First-principles data

Q: What does transition-state theory on r²SCAN+rVV10 give for the reaction C8H17S* → C8H17* + S* at a full inhibitor layer of 1-octanethiol (bound by OctSH → C8H17S* + ½ H2; 6.1 per nm²) on clean Cu(111) surface (in-plane cell area 1.48 nm²) (remark: this method missed its lab check on layers' densities and losses; the product can fall back, so it assumes a further step that takes 1 s; the products may lie far above their lowest places; with estimated vibrations)?
A: The log10 of net reaction events per site per second at 150 °C, disregarding competing reactions is -16.7.

Task: estimate the transition-state theory on r²SCAN+rVV10 result for the reaction O-H* + Hf(NMe2)4 → O-Hf(NMe2)3* + HNMe2 (Hf(NMe2)4 = tetrakis(dimethylamido)hafnium) at a full inhibitor layer of pinacolborane (bound by HBpin + H* → BC6H12O2* + H2; 3.3 per nm²), less one molecule per cell, on amorphous HfO2 with 6.7 OH/nm² (1.19 nm² surface unit cell, gas-phase pressure of 10 Pa) (remark: not checked against measurements; a surface atom is drawn up, over an unknown barrier; an unconfirmed saddle; one patch of a glass that a learned potential made; the separated products may be too high; with estimated vibrations).
Answer: log10 of net reaction events per site per second at 150 °C, disregarding competing reactions -27.9, log10 of net reaction events per site per second at 250 °C, disregarding competing reactions -23.6 and log10 of net reaction events per site per second at 350 °C, disregarding competing reactions -20.7

Task: estimate the transition-state theory on optB88-vdW//r²SCAN+rVV10 result for the reaction Ru(tmm)(CO)3 → Ru(tmm)(CO)2* + CO* (Ru(tmm)(CO)3 = tricarbonyl(trimethylenemethane)ruthenium) at a full inhibitor layer of (dimethylamino)trimethylsilane (bound by SiMe3(NMe2) → SiC3H9* + C2H6N*; 1.2 per nm²), less one molecule per cell, on tungsten (110) surface with an ordered (2×1) oxygen adlayer in three-fold hollows at half-monolayer coverage (1.70 nm² surface unit cell, gas-phase pressure of 10 Pa) (remark: not checked against measurements; from a constrained structure, not a true saddle; other bonds change too; the product can fall back, so it assumes a further step that takes 1 s; the top may be a constrained point on the way into the layer; with estimated vibrations).
Answer: log10 of net reaction events per site per second at 150 °C, disregarding competing reactions -10.9, log10 of net reaction events per site per second at 250 °C, disregarding competing reactions -11.8 and log10 of net reaction events per site per second at 350 °C, disregarding competing reactions -12.4

Q: What does transition-state theory on optB88-vdW//r²SCAN+rVV10 give for the reaction GaCl3 → GaCl2* + Cl* at a full inhibitor layer of butanethiol (bound by BuSH → C4H9S* + ½ H2; 5.6 per nm²), less one molecule per cell, on bare (100) face of TiN (1.78 nm² surface unit cell, gas-phase pressure of 10 Pa) (remark: not checked against measurements; from a constrained structure, not a true saddle; other bonds change too; the reference layer relaxed to a lower form; the top may be a constrained point on the way into the layer; with estimated vibrations)?
A: The log10 of net reaction events per site per second at 150 °C, disregarding competing reactions is -0.9, the log10 of net reaction events per site per second at 250 °C, disregarding competing reactions is -0.8 and the log10 of net reaction events per site per second at 350 °C, disregarding competing reactions is -0.7.

Q: What does transition-state theory on rev-vdW-DF2//r²SCAN+rVV10 give for the reaction Ru(acac)3 → Ru(acac)2* + acac* (Ru(acac)3 = tris(acetylacetonato)ruthenium) at a full inhibitor layer of acetic acid (bound by AcOH → C2H3O2* + ½ H2; 7.6 per nm²), less one molecule per cell, on clean Ru(0001) surface (1.57 nm² surface unit cell, gas-phase pressure of 10 Pa) (remark: not checked against measurements; a surface atom is drawn up, over an unknown barrier; from a constrained structure, not a true saddle; the final products' energy is unknown; with estimated vibrations)?
A: The log10 of net reaction events per site per second at 150 °C, disregarding competing reactions is -73.9, the log10 of net reaction events per site per second at 250 °C, disregarding competing reactions is -61.2 and the log10 of net reaction events per site per second at 350 °C, disregarding competing reactions is -52.5.

Task: estimate the transition-state theory on rev-vdW-DF2//r²SCAN+rVV10 result for the reaction RuO4 → RuO4 (which only trades O with the surface, and is left with no bond to it) on (101)-oriented α-cristobalite SiO2 capped with 4.9 Cl atoms per nm² of surface (1.63 nm² surface unit cell, gas-phase pressure of 10 Pa) (remark: this method missed its lab check on sticking probabilities; a product has no bond to the surface, and might desorb; other bonds change too; with estimated vibrations).
Answer: log10 of net reaction events per site per second at 150 °C, disregarding competing reactions -30.0, log10 of net reaction events per site per second at 250 °C, disregarding competing reactions -24.2, log10 of net reaction events per site per second at 350 °C, disregarding competing reactions -20.3 and log10 of net reaction events per site per second at 450 °C, disregarding competing reactions -17.4

Q: What does transition-state theory on rev-vdW-DF2//r²SCAN+rVV10 give for the reaction [C4H9S]* + ZnEt2 → Et* + [C4H9S]ZnEt (ZnEt2 = diethylzinc) at a full inhibitor layer of butanethiol (bound by BuSH → C4H9S* + ½ H2; 5.9 per nm²) on clean Mo(110) surface (1.54 nm² surface unit cell, gas-phase pressure of 10 Pa) (remark: not checked against measurements; from a constrained structure, not a true saddle; the products lie above the transition state; the top may be a constrained point on the way into the layer; with estimated vibrations)?
A: The log10 of net reaction events per site per second at 150 °C, disregarding competing reactions is -27.5, the log10 of net reaction events per site per second at 250 °C, disregarding competing reactions is -21.8 and the log10 of net reaction events per site per second at 350 °C, disregarding competing reactions is -18.2.